transition-state theory on HSE06-D3(BJ)//r2SCAN+rVV10 run on amorphous SiO2 with 4.1 OH per nm², reaction O-[C3H9Si]* + Hf(NEtMe)4 → O-Hf(NEtMe)3* + [C3H9Si]NEtMe (Hf(NEtMe)4 = tetrakis(ethylmethylamido)hafnium) at a full inhibitor layer of (dimethylamino)trimethylsilane (bound by SiMe3(NMe2) + H* → SiC3H9* + C2H7N; 2.8 per nm²), less one molecule per cell,, 1.45 nm² cell, gas at 10 Pa (remark: not checked against measurements; one patch of a glass that a learned potential made; the slab has a lower form; with estimated vibrations) finished: log10(k/s⁻¹) from the adsorbed state at 250 °C = -15.9
transition-state theory on rev-vdW-DF2//r2SCAN+rVV10 run on Mo(110) (clean surface), reaction [C5H4N]* + Mo(cht)(CO)3 → [C5H4N]Mo(cht)(CO)2* + CO (Mo(cht)(CO)3 = tricarbonyl(cycloheptatriene)molybdenum) at a full inhibitor layer of pyridine (bound by pyridine → C5H4N* + ½ H2; 4.6 per nm²), surface cell area 1.54 nm², p = 10 Pa (remark: not checked against measurements; a higher saddle may lie on the way; from a constrained structure, not a true saddle; with estimated vibrations) finished: log10(k/s⁻¹) from the adsorbed state at 250 °C = -31.9
transition-state theory on rev-vdW-DF2//r2SCAN+rVV10 run on Ru(0001) (clean surface), reaction [C4H9S]* + Hf(MeCp)2Me(OMe) → Me* + [C4H9S]Hf(MeCp)2(OMe) (Hf(MeCp)2Me(OMe) = methoxo(methyl)bis(methylcyclopentadienyl)hafnium) at a full inhibitor layer of butanethiol (bound by BuSH → C4H9S* + ½ H2; 5.7 per nm²), less one molecule per cell,, surface cell area 1.57 nm², p = 10 Pa (remark: not checked against measurements; from a constrained structure, not a true saddle; with estimated vibrations) finished: log10(k/s⁻¹) from the adsorbed state at 250 °C = -27.5
transition-state theory on optB88-vdW//r2SCAN+rVV10 run on clean TiN(100) surface, reaction SiMe2(nBu)(NMe2) → C8H20NSi* + H* (by C-H scission, with the H going to the surface's N; SiMe2(nBu)(NMe2) = butyl(dimethylamino)dimethylsilane), surface cell area 1.16 nm², p = 10 Pa (remark: r2SCAN+rVV10 missed its lab check on sticking probabilities; crowded by its periodic images; with estimated vibrations) finished: log10(k/s⁻¹) from the adsorbed state at 250 °C = 1.9
transition-state theory on rev-vdW-DF2//r2SCAN+rVV10 run on Cu2O(100) with bridging OH at an areal density of 5.6/nm², standing in for copper's native oxide, reaction O-[C3H9Si]* + Ru(EtCp)2 → O-Ru(EtCp)* + [C3H9Si]EtCp (Ru(EtCp)2 = bis(ethylcyclopentadienyl)ruthenium) at a full inhibitor layer of (dimethylamino)trimethylsilane (bound by SiMe3(NMe2) + H* → SiC3H9* + C2H7N; 2.8 per nm²), surface cell area 1.43 nm², p = 10 Pa (remark: not checked against measurements; from a constrained structure, not a true saddle; with estimated vibrations) finished: log10(k/s⁻¹) from the adsorbed state at 250 °C = -40.6
transition-state theory on rev-vdW-DF2//r2SCAN+rVV10 run on a-Si3N4 slab terminated by NH2 (4.3 nm⁻²) and NH (4.3 nm⁻²), reaction [C2F3O2]* + MoCl5 → Cl* + [C2F3O2]MoCl4 at a full inhibitor layer of CF3COOH (bound by CF3COOH + NH2* → C2O2F3* + NH3; 3.4 per nm²), less one molecule per cell,, surface cell area 1.16 nm², p = 10 Pa (remark: not checked against measurements; its edge-sharing tetrahedra may be unusually reactive; one patch of a glass that a learned potential made; the slab has a lower form; with estimated vibrations) finished: log10(k/s⁻¹) from the adsorbed state at 400 °C = -4.4
transition-state theory on rev-vdW-DF2//r2SCAN+rVV10 run on amorphous HfO2 surface with an OH density of 6.7 nm⁻², reaction O-H* + Hf(OtBu)4 → O-Hf(OtBu)3* + tBuOH (Hf(OtBu)4 = tetrakis(tert-butoxo)hafnium) at a full inhibitor layer of trimethoxy(propyl)silane (bound by Si(nPr)(OMe)3 + H* → SiC5H13O2* + CH4O; 2.5 per nm²), surface cell area 1.19 nm², p = 10 Pa (remark: not checked against measurements; crowded by its periodic images; from a constrained structure, not a true saddle; one patch of a glass that a learned potential made; with estimated vibrations) finished: log10(k/s⁻¹) from the adsorbed state at 250 °C = -36.8
transition-state theory on rev-vdW-DF2//r2SCAN+rVV10 run on bare W(110), reaction Si(nBu)(OH)3 → C4H11O3Si* + H* (by C-H scission; Si(nBu)(OH)3 = butyltrihydroxysilane), 1.13 nm² cell, gas at 10 Pa (remark: this method missed its lab check on sticking probabilities; crowded by its periodic images; the adsorbed molecule has a nearly broken bond; with estimated vibrations) finished: log10(k/s⁻¹) from the adsorbed state at 250 °C = 6.1
transition-state theory on HSE06-D3(BJ)//r2SCAN+rVV10 run on amorphous Al2O3 surface with an OH density of 7.2 nm⁻², reaction O-H* + MoCl5 → O-MoCl4* + HCl at a full inhibitor layer of methanethiol (bound by MeSH + OH* → CH3S* + H2O; 4.5 per nm²), surface cell area 1.11 nm², p = 10 Pa (remark: not checked against measurements; one patch of a glass that a learned potential made; the slab has a lower form; with estimated vibrations) finished: log10(k/s⁻¹) from the adsorbed state at 400 °C = -3.3
transition-state theory on rev-vdW-DF2//r2SCAN+rVV10 run on amorphous InGaZnO4 surface with an OH density of 6.9 nm⁻², reaction O-[C3H9Si]* + Hf(NMe2)4 → O-Hf(NMe2)3* + [C3H9Si]NMe2 (Hf(NMe2)4 = tetrakis(dimethylamido)hafnium) at a full inhibitor layer of (dimethylamino)trimethylsilane (bound by SiMe3(NMe2) + H* → SiC3H9* + C2H7N; 3.4 per nm²), less one molecule per cell,, surface cell area 1.16 nm², p = 10 Pa (remark: not checked against measurements; one patch of a glass that a learned potential made; the slab has a lower form; with estimated vibrations) finished: log10(k/s⁻¹) from the adsorbed state at 250 °C = -15.8
transition-state theory on ωB97M-V//r2SCAN+rVV10 run on amorphous TiO2 with 4.1 OH per nm², reaction HfCp2Cl2 → Hf(C5H5)2Cl* + Cl* (HfCp2Cl2 = dichlorobis(cyclopentadienyl)hafnium), 1.46 nm² cell, gas at 10 Pa (remark: r2SCAN+rVV10 missed its lab check on sticking probabilities; one patch of a glass that a learned potential made) finished: log10(k/s⁻¹) from the adsorbed state at 250 °C = 11.6
transition-state theory on rev-vdW-DF2//r2SCAN+rVV10 run on bare Cu(111), reaction Hf(OtBu)4 → C16H35HfO4* + H* (by C-H scission; Hf(OtBu)4 = tetrakis(tert-butoxo)hafnium) at a full inhibitor layer of ethanol (bound by EtOH → C2H5O* + ½ H2; 4.7 per nm²), less one molecule per cell,, 1.48 nm² cell, gas at 10 Pa (remark: not checked against measurements; the inhibitors move aside, over an unknown barrier; with estimated vibrations) finished: log10(k/s⁻¹) from the adsorbed state at 250 °C = -3.0
transition-state theory on rev-vdW-DF2//r2SCAN+rVV10 run on dimerized Si(100)-(2×1) slab bearing one NH2 per dimer along one side of the row and one H per dimer along the other, reaction Si-H* + SiMe3(NMe2) → Si-NMe2* + SiHMe3 (SiMe3(NMe2) = (dimethylamino)trimethylsilane), surface cell area 1.18 nm², p = 10 Pa (remark: this method missed its lab check on sticking probabilities; a higher saddle may lie on the way; an unconfirmed saddle; from a constrained structure, not a true saddle; with estimated vibrations) finished: log10(k/s⁻¹) from the adsorbed state at 250 °C = -4.6
transition-state theory on optB88-vdW//r2SCAN+rVV10 run on bare Co(0001), reaction MoO2Cl2 → MoOCl2* + O* at a full inhibitor layer of (dimethylamino)trimethylsilane (bound by SiMe3(NMe2) → SiC5H14N* + ½ H2; 2.0 per nm²), less one molecule per cell,, 1.47 nm² cell, gas at 10 Pa (remark: not checked against measurements; with estimated vibrations) finished: log10(k/s⁻¹) from the adsorbed state at 400 °C = 9.0
transition-state theory on ωB97M-V//r2SCAN+rVV10 run on amorphous Si2N2O (1.7 NH2/nm², 3.4 OH/nm², 3.4 NH/nm²), reaction O-H* + PH2(tBu) → O-PH(tBu)* + H2 (PH2(tBu) = (tert-butyl)phosphine), surface cell area 1.18 nm², p = 10 Pa (remark: r2SCAN+rVV10 missed its lab check on sticking probabilities; its edge-sharing tetrahedra may be unusually reactive; one patch of a glass that a learned potential made; the slab has a lower form; with estimated vibrations) finished: log10(k/s⁻¹) from the adsorbed state at 250 °C = -13.9